When Ag_Zn in indium gallium zinc oxide [R3m] (ordered structure, +1 charge state) is calculated with HSE06 (remark: its small supercell probably lowers the symmetry), the on-site force constant of Ag (softest direction) is 11.9 eV/Å², the on-site force constant of Ag (intermediate direction) is 13.0 eV/Å² and the on-site force constant of Ag (stiffest direction) is 29.5 eV/Å².